Calculated properties

1. kesterite Cu2ZnGeS4 (space group I-4), -3% biaxial strain in the (110) plane: MACE-MPA-0+D3(BJ) (machine-learned potential) (remark: without LO-TO splitting) highest Γ-point phonon frequency 383 cm-1
2. monoclinic Sc2VC2 (space group C2/c): r²SCAN near-Fermi-level density of states (DOS, window half-width ≈ 0.2 eV) 0.473 states/eV per atom
3. SnSiGe2 (space group Fmm2), +1.5% biaxial strain in the (010) plane: PET-OMat-S (machine-learned potential) strain energy Es 4.051 meV per atom, mean biaxial stress (tension positive) 1.536 GPa
4. hexagonal TiPdGe (space group P-62m), -1% uniaxial strain along [11-20]: r²SCAN lowest ω_opt(Γ) (< 0 if imaginary) 79.99 cm-1
5. RbBeP (space group P63/mmc): PET-OMAD-S (machine-learned potential) bulk modulus B0 42 GPa
6. Fe5Pt (space group Cmmm): HSE06 (remark: without LO-TO splitting) highest Γ-point phonon frequency 283 cm-1
7. LaScIn2O6 (space group R-3): optPBE-vdW volume per atom 15.5 Å^3/atom
8. tetragonal ZrTa2Hf3 (space group P4/mmm): HSE03 near-Fermi-level density of states (DOS, window half-width ≈ 0.2 eV) 1.460 states/eV per atom
9. monoclinic Rb2AuAgSe2 (space group C2/m): optB88-vdW calculated Eg^dir 1.565 eV
10. hexagonal Sc3Os3Ge2Si (space group P-62m): PBEsol second-order elastic constant C33 239.4 GPa, second-order elastic constant C44 139.2 GPa, Poisson's ratio (Voigt–Reuss–Hill average) 0.245, longitudinal wave velocity of the polycrystalline aggregate 5.667 km s⁻¹, polycrystalline shear wave velocity 3.292 km s⁻¹, Debye temperature ΘD from the average sound velocity 437.2 K
11. Tl3SCl (space group C2/m): HISS+SOC calculated Eg^dir 1.420 eV
12. cubic Cd4Se3O (space group P-43m): AK13 orientationally averaged effective hole mass (harmonic average) 0.418 m0
13. orthorhombic BaCd2O3 (space group Immm): AM05 calculated Eg^dir 0.528 eV
14. Ti2MoC (space group C2/m): optB88-vdW (remark: doubtful: it includes the strain energy of another functional's geometry) heat of formation -0.48 eV/atom
15. trigonal AlB7N8 (space group P3m1), -0.5% biaxial strain in the (0001) plane: RS-DDH calculated Eg^dir 6.388 eV
16. Rh2AgIn3 (space group P4/mmm): SevenNet-l3i5 (machine-learned potential) (remark: without LO-TO splitting) highest Γ-point phonon frequency 168 cm-1